Simulation summary

orthorhombic Zr-Ir-Co compound ZrIrCo (space group Imma) was studied in r²SCAN, where its lattice constant a equals 4.912 Å, its lattice constant b equals 5.231 Å, its lattice constant c equals 7.052 Å, its density equals 12.55 g/cm³, its mean distance to the nearest neighbour equals 2.617 Å and its mean distance from Co to its 6 nearest neighbours equals 2.496 Å. tetragonal Ba-Pd-Cu-Ga compound BaPdCuGa2 (110) (space group P4/nmm) (8.7 Å thick) was studied in DFT-LDA, where its density of states within about 0.2 eV of the Fermi level equals 0.545 states/eV per atom. Within GGA-PBEsol, Ag2CdSiS4 (space group Pmn21) is found to have a mean electron mass of 0.18 electron masses. monoclinic Hf5CN4 (110) (space group C2/m) (9.1 Å thick) was studied in GGA-PBEsol, where its work function equals 3.59 eV.